First-principles data

According to HSE06, Ni2Pd3Ba (space group P6/mmm) has a formation energy of -0.2 eV/atom.
At the HISS level, BiSnCu (space group R-3m) (at p = 6 GPa) shows a calculated band gap of 0.0 eV.
At the r2SCAN level, AlCuTi (space group Imma) shows a lattice constant a of 4.949 Å, a lattice constant b of 5.079 Å, a lattice constant c of 6.909 Å, a density of 5.293 g/cm³ and a mean distance to the nearest neighbour of 2.607 Å.
According to BEEF-vdW, Zn3Ni4Fe (space group P4/mmm) (+1% biaxial strain parallel to (001)) has a magnetic moment of 0.4 μB/atom.
At the r2SCAN level, Ga3B3As4Sb2 (space group P3m1) (remark: doubtful: two programs disagree under PBEsol) shows a volume of 20 Å³/atom.
According to B1WC, AgInTe2 (space group P21) has a median energy of the optical transitions of 4.089 eV.
At the HSE06+BSE level, SnGa2ZnO6 (space group R3) shows a median energy of the optical transitions of 8.962 eV.
According to r2SCAN+D3(BJ), NbInS3 (space group P21/m) has a formation energy of -0.9 eV/atom.